Crystal & System & Functional & Remark & Lower bound on log10 of the uptake rate on hydrogen-terminated silicon relative to SiO$_2$ at 250 °C & Lower bound on log10 of the uptake rate on hydrogen-terminated silicon relative to SiO$_2$ at 400 °C & Lower bound on log10 of the uptake rate on hydrogen-terminated silicon relative to SiO$_2$ at 550 °C & Upper bound on log₁₀[r$_{uptake}$(H-terminated Si)/r$_{uptake}$(SiO$_2$)] at T = 250 °C & Upper bound on log₁₀[r$_{uptake}$(H-terminated Si)/r$_{uptake}$(SiO$_2$)] at T = 400 °C & Upper bound on log₁₀[r$_{uptake}$(H-terminated Si)/r$_{uptake}$(SiO$_2$)] at T = 550 °C \\
\hline
H-terminated Si(100)-(2×1) (one H per dimer atom) vs. a-SiO$_2$ (4.1 OH/nm²) & initial uptake of Si2Cl6 with no inhibitor, precursor partial pressure 10 Pa & transition-state theory on r²SCAN+rVV10 (no better than guessing on published processes) & this method missed its lab check on sticking probabilities; first steps on ideal surfaces, not a film's selectivity; one patch of a glass that a learned potential made; the limits are for a further step that takes 1 s or no time; the slab has a lower form; this approach missed its lab check on selectivity; uptake on SiO2 may be too low & -12.1 & -9.1 & -7.3 & -8.9 & -6.7 & -5.3 \\